First-principles data

r2SCAN gives Sr-substituted polar orthorhombic HfO$_{2}$ with Sr on 3.12% of cation sites and 1.56% of the O sites vacant to compensate it ((001) film at +2% biaxial strain, one quasi-random Hf31SrO63 cell, uniform polarization reversal with oxygen crossing the cation planes, through Pbcm) (remark: the same calculation in r2SCAN+rVV10 missed its lab check; real films switch at far lower fields) an intrinsic coercive field from the maximum slope of the switching path, forward of 18.2 MV/cm and an intrinsic coercive field from the maximum slope of the switching path, backward of 18.1 MV/cm. r2SCAN gives polar orthorhombic (Pca21) ZrO2 with Nd on 6.25% of the cation sites and compensating vacancies on 1.56% of the O sites ((001) film at 0% biaxial strain, one quasi-random Zr30Nd2O63 cell, uniform polarization reversal with the polar and spacer layers swapping roles) (remark: the same calculation in r2SCAN+rVV10 missed its lab check; real films switch at far lower fields) an intrinsic coercive field from the maximum slope of the switching path, forward of 7.9 MV/cm and an intrinsic coercive field from the maximum slope of the switching path, backward of 2.7 MV/cm. LDA predicts that wz-ZnO with Hf and compensating vacancies on 2.08% and 2.08% of the cation lattice sites, respectively (stress-free, one quasi-random Zn46HfO48 cell, uniform polarization reversal through the layered hexagonal structure) (remark: the same calculation in r2SCAN+rVV10 missed its lab check; real films switch at far lower fields) has an intrinsic coercive field from the maximum slope of the switching path, forward of 14.2 MV/cm and an intrinsic coercive field from the maximum slope of the switching path, backward of 14.3 MV/cm. r2SCAN+rVV10 gives wz-Al$_{0.75}$Sc$_{0.25}$N with Si and compensating vacancies on 6.25% and 2.08% of the cation lattice sites, respectively ((0001) film at +1% biaxial strain, one quasi-random Al32Sc12Si3N48 cell, uniform polarization reversal through the layered hexagonal structure) (remark: this method missed its lab check; real films switch at far lower fields) an intrinsic coercive field from the maximum slope of the switching path, forward of 22.9 MV/cm and an intrinsic coercive field from the maximum slope of the switching path, backward of 23.8 MV/cm.